Calculated properties

DFT (r2SCAN) gives orthorhombic Fe5Pt4Mn [Pmmm] (remark: doubtful: it includes the strain energy of another functional's geometry) an energy of formation of -0.2 eV/atom. hybrid DFT (HSE06) predicts that orthorhombic ScBiO4 [Cmmm] (+0.5% isotropic strain within the (010) plane) has a lattice constant a of 6.754 Å, a lattice constant b of 6.973 Å, a lattice constant c of 3.287 Å, a density of 6.820 g/cm³, a mean distance to the nearest neighbour of 2.087 Å and a shortest distance from O to its first shell of neighbours of 2.054 Å. DFT (r2SCAN) predicts that triclinic CuCoBr2I2 [P1] has an energy of formation of -0.5 eV/atom. PET-OMat-S (machine-learned potential) predicts that YNi2Zn [Pmma] has a bulk modulus of 93 GPa. HSE12s gives tetragonal TiAg [P4/mmm] a density of states within about 0.4 eV of the Fermi level of 0.985 states/eV per atom. DFT (PBEsol) predicts that rhombohedral LuCuAl4Ge2 [R-3m] has a lowest optical phonon at the zone centre (negative if imaginary) of 71.36 cm⁻¹. AM05 predicts that tetragonal Hf8W [I4/mmm] has a density of states within about 0.2 eV of the Fermi level of 1.536 states/eV per atom. When AgLi (Pm-3m) is measured, the density is 5.99 g/cm³ (CsCl type) and a = 3.17 Å (β, cP2). DFT (PBEsol) gives CsCl-type AgLi a density of 6.367 g/cm³, a mean distance to the nearest neighbour of 2.689 Å, a lattice constant a of 3.105 Å and a mean distance from the Li site to its 8 nearest neighbours of 2.689 Å.